{"formula": "wurtzite ZnO", "sg": "P63mc", "case": "Pt on Zn's site, charge -1, 1 unpaired electron, Pt relaxed off the site, no free-carrier scattering, 1e20 defects/cm³, averaged over directions", "xc": "PBEsol (partly with r2SCAN force constants) + T-matrix and Boltzmann transport", "remark": "the same calculation in r2SCAN missed its lab check on dopants that give free carriers; the defect's scattering is probably a little low; leaves out scattering by the defect's spin or reorientation", "suppression of the phonon thermal conductivity at room temperature [%]": 59, "increase in inverse thermal conductivity at room temperature [m K/kW]": 31}